Simulation summary

[ΔSCF r2SCAN] OV⁰ in 3C-SiC at (+1, +1, −1)% strain: ZPL position = 1.059 eV